## gas-phase dissociative ionization e⁻ + SeH(SiMe3) → SeH⁺ + SiMe3 + 2 e⁻
CCSD(T)//ωB97X-D3(BJ) results
remark: not checked against measurements
reaction threshold energy from thermochemistry at 0 K: 13.26 eV

## dissociative electron capture by gaseous BBrI2 to give BI2⁻ and atomic bromine
B2GP-PLYP-D3(BJ)//ωB97X-D3(BJ) results
remark: not checked against measurements
reaction threshold energy from thermochemistry at 0 K: 2.39 eV

## the gas-phase dissociative electron attachment e⁻ + CoCl2(NH3) → CoCl(NH3)⁻ + Cl
r2SCAN-D4//ωB97X-D3(BJ) results
remark: not checked against measurements; a ground state's spin is unsure
reaction threshold energy from thermochemistry at 0 K: 3.24 eV

## the gas-phase ion-pair formation e⁻ + Ta(NtBu)(NMe2) → Ta(NMe2)⁻ + NtBu⁺ (rearranged) + e⁻
ωB97M-V//ωB97X-D3(BJ) results
remark: not checked against measurements
reaction threshold energy from thermochemistry at 0 K: 11.61 eV